First-principles data

ωB97M-V/SMD//B3LYP-D4 with no outer waters predicts that aqueous [In(H2PO4)2(H2O)4]⁺ (octahedral, singlet, ligand bound by 2 phosphoryl O, protonated at phosphoryl O ×4; ligand, in any protonation state: phosphate) has a q_IAO(In) of 1.64 e, an avg. IAO charge on a bound H2PO4 ligand of -0.60 e, an average net charge per water ligand from IAO population analysis of 0.14 e and a q_IAO(most positive H) of 0.443 e.

ωB97M-V/SMD//B3LYP-D4 with no outer waters gives In(NH2OH)3(H2O)3³⁺ (aq) (octahedral, singlet, ligand bound by 3 O on N, protonated at amine N ×3; ligand, in any protonation state: hydroxylamine) a q_IAO(In) of 1.62 e, an avg. IAO charge on a bound NH2OH ligand of 0.27 e, an average net charge per water ligand from IAO population analysis of 0.19 e and a q_IAO(most positive H) of 0.446 e.

ωB97M-V/SMD//B3LYP-D4 with no outer waters predicts that aqueous [In(C6H4NO2)(H2O)4]²⁺ (octahedral, singlet, ligand bound by 1 carboxyl O and 1 ring N; ligand, in any protonation state: picolinate) has a q_IAO(In) of 1.68 e, an intrinsic atomic orbital charge on the picolinate ligand of -0.45 e, an average net charge per water ligand from IAO population analysis of 0.19 e and a q_IAO(most positive H) of 0.450 e.

ωB97M-V/SMD//B3LYP-D4 with no outer waters predicts that [In(C3H4N2)(OH)(H2O)4]²⁺(aq) (octahedral, singlet, ligand bound by 1 ring N, protonated at ring N; ligand, in any protonation state: imidazole) has a q_IAO(In) of 1.62 e, an intrinsic atomic orbital charge on the imidazole ligand of 0.32 e, an average net charge per water ligand from IAO population analysis of 0.17 e, an OH ligand charge (IAO) of -0.60 e and a q_IAO(most positive H) of 0.440 e.

ωB97M-V/SMD//B3LYP-D4 with no outer waters predicts that aqueous [In(C3H3O4)(H2O)5]²⁺ (octahedral, singlet, ligand bound by 1 carboxyl O, protonated at carboxyl O; ligand, in any protonation state: malonate) has a q_IAO(In) of 1.70 e, an intrinsic atomic orbital charge on the malonate ligand of -0.54 e, an average net charge per water ligand from IAO population analysis of 0.17 e and a q_IAO(most positive H) of 0.449 e.

ωB97M-V/SMD//B3LYP-D4 with no outer waters predicts that aqueous [In(CHN4)(H2O)5]²⁺ (octahedral, singlet, ligand bound by 1 ring N; ligand, in any protonation state: tetrazolate) has a q_IAO(In) of 1.69 e, an intrinsic atomic orbital charge on the tetrazolate ligand of -0.62 e, an average net charge per water ligand from IAO population analysis of 0.19 e and a q_IAO(most positive H) of 0.449 e.

ωB97M-V/SMD//B3LYP-D4 with no outer waters predicts that aqueous [In(NH3)6]³⁺ (octahedral, singlet) has a q_IAO(In) of 1.60 e, an average ammine ligand charge (IAO) of 0.23 e and a q_IAO(most positive H) of 0.347 e.

ωB97M-V/SMD//B3LYP-D4 with no outer waters predicts that aqueous [In(C2F3O2)(H2O)5]²⁺ (octahedral, singlet, ligand bound by 1 carboxyl O; ligand, in any protonation state: trifluoroacetate) has a q_IAO(In) of 1.73 e, an intrinsic atomic orbital charge on the trifluoroacetate ligand of -0.65 e, an average net charge per water ligand from IAO population analysis of 0.18 e and a q_IAO(most positive H) of 0.450 e.

ωB97M-V/SMD//B3LYP-D4 with no outer waters predicts that aqueous [In(C2H7NO)(OH)(H2O)3]²⁺ (distorted octahedral, singlet, ligand bound by 1 alcohol OH and 1 amine N, protonated at coordinated alcohol O; ligand, in any protonation state: ethanolamine) has a q_IAO(In) of 1.63 e, an intrinsic atomic orbital charge on the ethanolamine ligand of 0.45 e, an average net charge per water ligand from IAO population analysis of 0.17 e, an OH ligand charge (IAO) of -0.60 e and a q_IAO(most positive H) of 0.442 e.

ωB97M-V/SMD//B3LYP-D4 with no outer waters predicts that aqueous-phase [In(HO2)3(H2O)3] (octahedral, singlet, ligand bound by 3 O, protonated at O ×3; ligand, in any protonation state: peroxide) has a q_IAO(In) of 1.55 e, an avg. IAO charge on a bound HO2 ligand of -0.62 e, an average net charge per water ligand from IAO population analysis of 0.11 e and a q_IAO(most positive H) of 0.432 e.

ωB97M-V/SMD//B3LYP-D4 with no outer waters gives [In(C9H6NO)(H2O)4]²⁺(aq) (octahedral, singlet, ligand bound by 1 phenolic O and 1 ring N; ligand, in any protonation state: 8-hydroxyquinolinate) (remark: a structure keeps a stray imaginary mode) a q_IAO(In) of 1.66 e, an intrinsic atomic orbital charge on the 8-hydroxyquinolinate ligand of -0.40 e, an average net charge per water ligand from IAO population analysis of 0.19 e and a q_IAO(most positive H) of 0.447 e.